Cd3 Se2 Te1 (P3m1) ((0001) plane strained biaxially by +3%) was studied in r²SCAN, where its energy difference ΔE with respect to the unstrained lattice equals 13.31 meV/atom and its average of the two in-plane principal stresses (tension taken as positive) equals 2.246 GPa.
Within r²SCAN, Hf2 N6 Nb1 Ti3 (Cm) is found to have an average volume per atom of 10 A^3/atom.
Within HSE06@PBE, MgHg2Zn2S5 (Imm2) is found to have a calculated direct gap E_g,dir of 2.024 eV.
chalcopyrite CdSiAs₂ was studied in optB88-vdW, where its average volume per atom equals 25 A^3/atom.